wurtzite AlN(0001) film sandwiched between two Pt(111) electrodes under short-circuit boundary conditions, 8 cation planes thick, fcc Pt strained to fit the film, abrupt single-domain model, with 2/3 N added for each outermost cation at its top interface, polarized away from the top interface, at the interface that the polarization points toward by r2SCAN+rVV10 (remark: not checked against measurements; an electrode reconstructed) => Al(film)–Pt(electrode) contacts per unit interface area 24.0 per nm², closest Al(film)···Pt(electrode) contact 2.54 Å, average Al(film)–Pt(electrode) contact distance 2.73 Å
shorted capacitor of wurtzite Al0.67Sc0.33N (0001) on Pt(111) and under Ti(0001), 8 cation planes thick, ordered alloy with zigzag chains of the rarer cation, fcc Pt and hcp Ti strained to fit the film, single domain, polarized away from the top interface, at the interface that the polarization points toward by r2SCAN+rVV10 (remark: not checked against measurements; an electrode reconstructed; an interface reacted) => Al(film)–Pt(electrode) contacts per unit interface area 7.2 per nm², closest Al(film)···Pt(electrode) contact 2.52 Å, average Al(film)–Pt(electrode) contact distance 2.53 Å, Sc(film)–Pt(electrode) contacts per unit interface area 14.5 per nm², closest Sc(film)···Pt(electrode) contact 2.70 Å, average Sc(film)–Pt(electrode) contact distance 3.11 Å